PBE0-D3(BJ)//ωB97X-D3(BJ) run on gas-phase dissociation Ga(CH2Ph)Cl2 → Ga(CH2Ph)Cl + Cl (remark: not checked against measurements) finished: 0 K bond dissociation energy = 4.21 eV
r2SCAN+rVV10 run on adsorbed ZrCl4 on a bare α-MoO3 (010) surface, non-dissociative adsorption, θ = 0.77 nm⁻² (remark: not checked against measurements) finished: adsorbate binding energy E_b (more negative = stronger binding) = -0.62 eV
r2SCAN+rVV10 run on SiOCN (amorphous, 11 at% H, model formula Si40O40N18C10H14), reaction Si-N + H2 → Si-H + H-N of one molecule with one Si-N bond, at one 1.71 Å bond picked as typical, with the attacked Si bonded to 1 O and 3 N, and the leaving N to 3 Si at angles of 117° and 135° to the bond, with the molecule beside it, before it reacts (remark: the glass is a bond-switching model) finished: interatomic distance from the attacked Si center to the leaving-group N = 1.73 Å, distance from the molecule-derived attacking H to the attacked Si site = 2.73 Å, internuclear distance r between the attacking and transferred H atoms of the molecule = 0.73 Å, d(N_leaving–H_transferred) = 2.15 Å
ωB97X-D3(BJ) run on gaseous MoO2Cl2(NMe3), name: dichlorodioxo(trimethylamine)molybdenum finished: Hirshfeld charge of the molybdenum atom = 0.84 e, Hirshfeld atomic charge of each O = -0.32 e, Hirshfeld atomic charge of each Cl = -0.22 e, Hirshfeld charge on the trimethylamine ligand = 0.24 e
HSE06 on r2SCAN geometries run on amorphous In-Ga oxide (In:Ga = 1:1), Ga atom (neighbours O at 1.85, 1.85, 1.93 and 1.96 Å; nearest metal In at 3.05 Å; 1.97 Å from the defect) at an O vacancy holding one H (charge 0; as H on metal; the missing O was bonded to 1 In and 2 Ga; nearest metals In at 1.6 Å, Ga at 2.0 Å, Ga at 2.7 Å, Ga at 3.5 Å and In at 3.7 Å) (remark: not checked against measurements; a learned potential made the glass; this method's Ga and In couplings were 30 to 70% too small in two measured radicals; the isotropic part lacks core polarization; this form is never the stable one in HSE06) finished: isotropic hyperfine parameter for ⁶⁹Ga = 109 MHz, principal ⁶⁹Ga hyperfine coupling constant of smallest magnitude = 90.0 MHz, principal ⁶⁹Ga HFCC (middle in magnitude) = 93.0 MHz, ⁶⁹Ga hyperfine principal value (largest in magnitude) = 144 MHz
scalar-relativistic MP2 run on two-atom system of uncharged Co and Zr in free space, lowest-lying state found, central collision (b = 0), energy in the centre-of-mass frame (remark: not checked against measurements; less sure, as one determinant describes the pair poorly; far from CCSD(T), as second order isn't enough) finished: internuclear separation at closest approach for E = 30 eV = 1.187 Å
a collision-limit estimate on PBE0-D3(BJ) run on gas-phase reaction HfCp2(NEtMe)2 → HfCp2(NEtMe) + NEtMe (remark: not checked against measurements) finished: log₁₀ of the upper-bound high-pressure-limit rate coefficient in s⁻¹ at 200 °C = -11.2, log₁₀ of the upper-bound high-pressure-limit rate coefficient in s⁻¹ at 300 °C = -5.6, log₁₀ of the upper-bound high-pressure-limit rate coefficient in s⁻¹ at 400 °C = -1.7
ωB97M-V//ωB97X-D3(BJ) run on gas-phase unimolecular decomposition of the SiF2Cl2 cation to SiFCl2 + F⁺ (remark: not checked against measurements) finished: ΔE_diss(0 K) = 12.27 eV
r²SCAN run on reduced-density amorphous InGaZnO4 (ρ = 4.75 g cm⁻³), In atom (neighbours O at 1.99, 2.05, 2.09 and 2.11 Å; nearest metal In at 3.21 Å; 3.85 Å from the defect) at interstitial H (charge +1; as a hydroxyl; nearest metals Ga at 2.4 Å, In at 2.7 Å, Ga at 3.3 Å, Zn at 3.5 Å and Ga at 3.7 Å) (remark: not checked against measurements; a learned potential made the glass; without the cell's charged background, about 0.2 eV higher per unit of positive charge; with the core hole its sign may differ) finished: initial-state ΔBE(In 1s) vs. the In mean in the defect-free film = 0.16 eV, initial-state ΔBE(In 1s) vs. the same atom without the defect = 0.55 eV
r2SCAN on r2SCAN+rVV10 geometries run on bare (0001)-oriented ruthenium surface, C atom (bonded to F and 2 C, and to Ru of the surface; C-F 1.38 Å, C-C 1.47 to 1.50 Å, C-surface Ru 2.15 Å) of intact adsorbed hexafluorobutadiene, adsorbed at an areal density of 0.99/nm² finished: ground-state Bader charge of C = 0.51 e, Bader charge on core-ionised C, counting the hole's positive charge = -0.43 e, ΔN_Bader of the adsorbate (core-hole state minus ground state, overestimates charge transfer) = 0.91
harmonic transition-state theory on optB88-vdW//rev-vdW-DF2 run on the reaction HI* + Cl* → HCl* + I* on W(110) (remark: the same calculation in rev-vdW-DF2 missed its lab check on barriers) finished: log10 of the forward rate constant in site⁻¹ s⁻¹ at 200 °C and unit coverages = 10.8, log10 of the forward rate constant in site⁻¹ s⁻¹ at 300 °C and unit coverages = 11.2, log10 of the forward rate constant in site⁻¹ s⁻¹ at 400 °C and unit coverages = 11.4, log10(k_rev/s⁻¹) at 300 °C, per site at unit coverages = 9.8
B2GP-PLYP-D3(BJ)//ωB97X-D3(BJ) run on gas-phase dissociative ionization e⁻ + CoCp(C2H4)2 → Co(C2H4)2⁺ + Cp + 2 e⁻ (remark: not checked against measurements) finished: thermochemical reaction threshold ΔE(0 K) = 9.83 eV
GGA-PBEsol run on clean Si(001)-(2×1) surface, band of the Si-Si stretch of Si bonded to two Cl and two Si (mixed with the motion of the slab's own bonds; the lower in wavenumber of 2 such; one mode per cell) at the reacting site after the step SiCl2(g) → SiCl2* (at the two atoms of one dimer (bare Si and bare Si)), computational cell 2.4 nm² in area (remark: not checked against measurements; the product may have lower forms; less sure, as it couples to atoms that were held) finished: out-of-plane IR intensity per cell = 0.8 km/mol
r2SCAN ΔSCF run on monoclinic HfO2(010) sandwiched between TiN(001) electrodes with an excess of 3.7 O atoms/nm², Ti atom (bonded to 1 H at 1.92 Å and 5 N at 1.99 to 2.16 Å; bonded to the added H; 2.1 Å into the electrode from the electrode's outer plane) at interstitial H (2.7 Å into the electrode from the electrode's outer plane) in a stack (remark: atoms' shifts narrowly missed their lab check; one small model of the interface) finished: Ti 2p3/2 core-electron binding energy (CEBE) from the Fermi level, with one-line calibration to experiment = 454.87 eV, ΔE_B(Ti 2p) relative to the electrode-interior average without the defect = -0.09 eV
PBEsol on r2SCAN geometries run on Ta-site W in amorphous Ta4N, averaged over sites (remark: not checked against measurements; a learned potential made the glass; some hops differ from the host atom's; sites were chosen for an easy hop of the host's atom) finished: binding energy with an adjacent tantalum vacancy, positive when binding is favorable = -0.18 eV, excess activation energy of vacancy-mediated hopping over Ta's own (hop barrier difference less vacancy binding) = 0.62 eV
rev-vdW-DF2 run on single I atom adsorbed on a suspended 2H-WS2 monolayer (remark: not checked against measurements) finished: formation energy for q = 0 with μ_I = E(bulk I) = 0.90 eV